[r²SCAN] (010)-oriented As1 Cu1 Ge1 Se1 surface (space group Pca21): surface energy = 0.28 J/m2
[r²SCAN] (110)-oriented nickel diarsenide surface (space group C2/c), no spin: surface energy = 0.92 J/m2